First-principles data

Task: estimate the GFN1-xTB (tight binding) result for SnSi5Ge6 (Pmm2).
Answer: bulk elastic modulus 75 GPa

Task: estimate the WC result for ZrSi<sub>5</sub>C<sub>3</sub>Ge<sub>3</sub> (Pm, No. 6).
Answer: density of states N(E) averaged over approximately E<sub>F</sub> ± 0.4 eV 0.310 states/eV per atom

Q: What does DFT-PBEsol give for TiGeO<sub>4</sub> (Cmmm, No. 65) (at 7.5 GPa)?
A: The lowest ω<sub>opt</sub>(Γ) (< 0 if imaginary) is 119.6 cm^-1.

Q: What does DFT-PBE give for Li<sub>2</sub>PbNP (P4/mmm, No. 123) (on the lattice of Li2PbNAs)?
A: The elastic stiffness coefficient c<sub>33</sub> is 115.1 GPa and the elastic stiffness coefficient c<sub>44</sub> is 21.68 GPa.

Q: What does PET-OMat-S (machine-learned potential) give for LiMnS<sub>2</sub> (R-3m, No. 166) (-0.75% biaxial strain in the (10-10) plane) (remark: not the ground state)?
A: The cell volume per atom is 16.1 Å3/atom.

Task: estimate the DFT-PBE result for SiC (Imm2) (remark: doubtful: the gap is so narrow that the bands may be inverted).
Answer: electron effective mass m* 0.32 mₑ
When SiC (phase not stated) is measured, the electron mass is 0.6 m_e.

Q: What does DFT (LDA) give for SnSi<sub>2</sub> (P3m1, No. 156)?
A: The arithmetic mean of the Voigt and Reuss shear moduli is 47.64 GPa, the Hill-averaged Young's modulus is 117.5 GPa, the elastic stiffness coefficient c<sub>11</sub> is 141.1 GPa, the elastic stiffness coefficient c<sub>12</sub> is 42.15 GPa and the elastic stiffness coefficient c<sub>13</sub> is 34.62 GPa.

Q: What does PET-MAD-S 1.6+D3(BJ) (machine-learned potential) give for InAl<sub>2</sub>GaS<sub>6</sub> (R3, No. 146) (+1.2% biaxial strain in the (11-20) plane)?
A: The strain energy per atom is 2.831 meV per atom and the mean in-plane stress (negative in compression) is 2.000 GPa.

Task: estimate the CHGNet 0.3.0+D3(BJ) (machine-learned potential) result for W<sub>3</sub>MoSe<sub>8</sub> (Pmm2, No. 25) (+1% biaxial strain in the (010) plane).
Answer: strain energy per atom 2.267 meV per atom and mean in-plane stress (negative in compression) 1.762 GPa

Q: What does DFT (r2SCAN) give for Pd<sub>4</sub>Sn<sub>2</sub>Si<sub>3</sub> (Amm2, No. 38)?
A: The density is 7.025 g/cc, the nearest-neighbor distance averaged over all atoms is 2.451 angstrom, the cell parameter a is 2.981 angstrom, the cell length b is 9.408 angstrom, the lattice parameter c is 12.60 angstrom and the average nearest-neighbor distance at the 11-coordinate Sn site is 3.273 angstrom.

Task: estimate the DFT-PBEsol result for GeSi<sub>4</sub> (R3m, No. 160) (-1.5% uniaxial strain along [11-20]).
Answer: avg. transverse strain ε<sub>T</sub> 0.314 %

Q: What does DFT (LDA) give for In<sub>5</sub>Sb<sub>4</sub>As (R3m, No. 160) (+1.5% uniaxial strain along [0001])?
A: The theoretical band gap is 0.00 eV.

Task: estimate the HSE03 result for BN (Fmm2, No. 42) (+4.5% biaxial strain in the (010) plane).
Answer: theoretical band gap 4.14 eV
Experiment gives unstrained BN (hexagonal, P63/mmc) a band gap of 6.4 eV (approximate).

Task: estimate the SCAN result for FeCo<sub>6</sub>Pt (P4/mmm, No. 123).
Answer: theoretical band gap 0.00 eV

Task: estimate the rigid-ion Morse (force field) result for Si<sub>2</sub>GeO<sub>6</sub> (C222, No. 21) (+2% uniaxial strain along [100]).
Answer: strain energy per atom 2.194 meV per atom and uniaxial stress σ (positive in tension) 2.381 GPa

Q: What does DFT (LDA) give for NiSc (Pm-3m) (+1.5% biaxial strain in the (001) plane) (remark: without LO-TO splitting)?
A: The highest Γ-point phonon frequency is 192 cm^-1.